formula; system; method; remark; result
substrate-free HfO2 film with a thickness of 5 cation layers, cut parallel to the (111) plane of the polar Pca21 crystal; polar c axis, coverage of 2 H2O per 45 Å² on each face; r2SCAN+rVV10; not checked against measurements; "mean cation–O bond length for 3-coordinate O on the negatively polarized surface 2.11 Å; mean net atomic charge from Bader analysis for oxygen bonded to 3 cations on the face at the negative end of the polarisation -1.32 e; mean cation–O bond length for 4-coordinate O on the negatively polarized surface 2.18 Å; mean net atomic charge from Bader analysis for oxygen bonded to 4 cations on the face at the negative end of the polarisation -1.35 e; average cation–OH bond length for 1-fold coordinated OH on the negative polar surface 2.02 Å; mean Bader charge on OH bonded to 1 cation at the negative polar face -0.65 e"
unsupported 8-cation-layer Hf0.5Zr0.5O2 (112) slab cleaved from the tetragonal P42/nmc phase; Miller indices referred to a 3.6 × 3.6 × 5.2 Å cell, alternating Hf and Zr planes, 1 H2O adsorbed per 37 Å² cell on each surface; r2SCAN+rVV10; "not checked against measurements; it may have no barrier to the lower form; sensitive to the arrangement of H; only metastable"; "mean cation–O bond length for 3-coordinate O on the higher-vacuum-level side 2.09 Å; average net Bader charge of O with 3 cation neighbors at the face with the higher E_vac -1.31 e; average bond length d of OH with 1 cation neighbor on the higher-vacuum-level side 1.96 Å; average net Bader charge of OH with 1 cation neighbor at the higher-vacuum-level surface -0.63 e"
substrate-free ZrO2 film with a thickness of 5 cation layers, cut parallel to the (111) plane of the polar Pca21 crystal; polar axis: c, surface substitution: O by NH, 4 per face, cell area: 46 Å²; r2SCAN+rVV10; not checked against measurements; "mean d(M–O_3c) at the P⁺ surface 2.15 Å; mean Bader charge of 3-coordinate oxygen at the positively polarised face -1.36 e; mean d(M–O_4c) at the P⁺ surface 2.21 Å; mean Bader charge of 4-coordinate oxygen at the positively polarised face -1.36 e"